Crystal & System & Method & Remark & ⁶⁷Zn C_Q [MHz] \\
\hline
amorphous InGaZnO4 & Zn atom (bonded to 4 O; 3.93 Å from the defect) at an O vacancy holding one H (charge -1; as H on metal; the missing O was bonded to 3 In and 1 Ga; nearest metals In at 2.1 Å, In at 2.3 Å, Ga at 2.4 Å, In at 2.6 Å and Ga at 3.7 Å) & LAK on r2SCAN geometries & such values missed their lab check; a learned potential made the glass; metals trap two of the electrons, and in HSE06 such forms are almost never as stable as charge +1 & -18.1 \\